Simulation summary

ωB97M-V//ωB97X-D3(BJ) run on gaseous RuF(CO)3, name: tricarbonylfluororuthenium finished: spin multiplicity of the ground state = 2
ωB97M-V//ωB97X-D3(BJ) run on gaseous Rh(MeCp)⁺, cation of: (methylcyclopentadienyl)rhodium finished: spin multiplicity of the ground state = 2